Calculated properties

1. c-C(CC)CCHCHCHCH/Ru(10-15): rev-vdW-DF2 shortest bond from adsorbate C to surface Ru 1.97 Å, longest C-C bond length within the adsorbate 1.47 Å